First-principles data

crystal & symmetry & functional & Poisson's ratio (Voigt–Reuss–Hill average) & polycrystalline P-wave velocity [km/s] & transverse elastic wave velocity in the polycrystal [km/s] & Debye temperature from elastic constants [K] \\
\hline
MoZn6 & Fm-3m & DFT-PBEsol & 0.305 & 4.891 & 2.591 & 345.1 \\
Sr2YFeO6 & Fm-3m & vdW-DF2 & 0.327 & 6.324 & 3.207 & 444.9 \\